Calculated properties

| crystal | case | method | remark | result |
|---|---|---|---|---|
| In-Ga-Zn oxide (amorphous, 3:2:1 metal atomic ratio) | In atom (bonded to 6 O at 2.12 to 2.25 Å), pristine, quenched model 4 | r2SCAN | such values missed their lab check, which had only other elements; a learned potential made the glass | C_Q(¹¹⁵In) -135 MHz; EFG asymmetry parameter η 0.36 |
| amorphous In-Ga-Zn oxide (In:Ga:Zn = 3:1:1) | In atom (bonded to 6 O; 2.94 Å from the defect) at an O vacancy with one H 2.7 Å away (charge -1; as H on metal; the missing O was bonded to 2 In and 1 Ga; the metals nearest to the vacant site are In at 1.5 Å, Ga at 1.7 Å, In at 2.9 Å, Zn at 3.2 Å and In at 3.3 Å) | HSE06 on r²SCAN geometries | such values missed their lab check, which had only other elements; a learned potential made the glass; metals trap two of the electrons, and in HSE06 such forms are almost never as stable as charge +1; includes a lasting rearrangement of the glass | C_Q(¹¹⁵In) 190 MHz |
| amorphous In-Ga oxide (In:Ga = 3:1) | In atom (bonded to 6 O; 3.95 Å from the defect) at an O vacancy (charge +2; the missing O was bonded to 2 In and 2 Ga; nearest metals Ga at 2.0 Å, Ga at 2.1 Å, In at 2.6 Å, In at 2.7 Å and In at 3.6 Å) | LAK on r²SCAN geometries | such values missed their lab check, which had only other elements; a learned potential made the glass | C_Q(¹¹⁵In) 210 MHz |
| In-Ga-Zn oxide (amorphous, 5:1:3 metal atomic ratio) | In atom (bonded to 5 O; 2.58 Å from the defect) at interstitial H (charge -1; as a hydroxyl; nearest metals Zn at 2.3 Å, In at 2.6 Å, Ga at 2.8 Å, In at 2.9 Å and Zn at 3.0 Å) | r2SCAN | such values missed their lab check, which had only other elements; a learned potential made the glass; it may ionize in a larger cell; metals trap two of the electrons, and in HSE06 such forms are almost never as stable as charge +1 | C_Q(¹¹⁵In) -192 MHz; EFG asymmetry parameter η 0.55 |
| amorphous ternary oxide containing indium and gallium in a mole ratio of 2 to 1 | In atom (neighbours O at 2.04, 2.06, 2.09, 2.17 and 2.54 Å; nearest metal Ga at 3.10 Å; 2.18 Å from the defect) at an O vacancy (charge +2; the missing O was bonded to 4 In; nearest metals In at 2.1 Å, In at 2.2 Å, In at 2.4 Å, In at 2.7 Å and In at 3.2 Å) | LAK on r²SCAN geometries | such values missed their lab check, which had only other elements; a learned potential made the glass; the sign means little, as η is near 1 | C_Q(¹¹⁵In) 264 MHz; EFG asymmetry parameter η 0.90 |
| In-Ga-Zn oxide (amorphous, 10:1:1 metal atomic ratio) | In atom (bonded to 6 O; 2.36 Å from the defect) at an O vacancy (charge +2; the missing O was bonded to 3 In; nearest metals In at 1.8 Å, In at 2.4 Å, In at 2.5 Å, In at 3.2 Å and In at 3.3 Å) | HSE06 on r²SCAN geometries | such values missed their lab check, which had only other elements; a learned potential made the glass | C_Q(¹¹⁵In) -268 MHz |
| In-Ga-Zn oxide (amorphous, 5:1:6 metal atomic ratio) | In atom (bonded to 5 O at 2.05 to 2.31 Å), pristine, quenched model 5 | HSE06 on r²SCAN geometries | such values missed their lab check, which had only other elements; a learned potential made the glass | C_Q(¹¹⁵In) -246 MHz |
| amorphous ternary oxide containing indium and gallium in a mole ratio of 1 to 2 | In atom (bonded to 5 O; 3.03 Å from the defect) at an O vacancy with one H 4.3 Å away (charge +1; as H on metal; the missing O was bonded to 1 In and 2 Ga; the metals nearest to the vacant site are Ga at 1.9 Å, In at 2.0 Å, Ga at 2.3 Å, In at 2.9 Å and Ga at 3.5 Å) | r2SCAN | such values missed their lab check, which had only other elements; a learned potential made the glass | C_Q(¹¹⁵In) 304 MHz; EFG asymmetry parameter η 0.77 |
| amorphous ternary oxide containing indium and zinc in a mole ratio of 2 to 1 | In atom (bonded to 6 O; 3.76 Å from the defect) at an O vacancy holding one H (charge +1; as H on metal; the missing O was bonded to 3 In; nearest metals In at 2.1 Å, In at 2.2 Å, In at 2.5 Å, Zn at 3.1 Å and Zn at 3.1 Å) | LAK on r²SCAN geometries | such values missed their lab check, which had only other elements; a learned potential made the glass | C_Q(¹¹⁵In) 201 MHz |
| amorphous In-Zn oxide (In:Zn = 5:1) | In atom (bonded to 5 O; to 6 O without the defect; 2.86 Å from the defect) at an O vacancy (charge +2; the missing O was bonded to 3 In and 1 Zn; nearest metals Zn at 1.3 Å, In at 2.3 Å, In at 2.4 Å, In at 2.9 Å and Zn at 3.2 Å) | LAK on r²SCAN geometries | such values missed their lab check, which had only other elements; a learned potential made the glass; includes a lasting rearrangement of the glass | C_Q(¹¹⁵In) 195 MHz |
| In-Ga-Zn oxide (amorphous, 2:3:1 metal atomic ratio) | In atom (bonded to 5 O at 2.09 to 2.23 Å), pristine, quenched model 7 | r2SCAN | such values missed their lab check, which had only other elements; a learned potential made the glass | C_Q(¹¹⁵In) 274 MHz; EFG asymmetry parameter η 0.72 |
| In-Ga-Zn oxide (amorphous, 2:1:1 metal atomic ratio) | In atom (bonded to 6 O; to 7 O without the defect; 2.42 Å from the defect) at interstitial H (charge -1; as a hydroxyl; nearest metals Ga at 2.2 Å, Zn at 2.3 Å, In at 2.4 Å, In at 3.0 Å and In at 3.0 Å) | HSE06 on r²SCAN geometries | such values missed their lab check, which had only other elements; a learned potential made the glass; it may ionize in a larger cell; metals trap two of the electrons, and in HSE06 such forms are almost never as stable as charge +1; the sign means little, as η is near 1 | C_Q(¹¹⁵In) -168 MHz |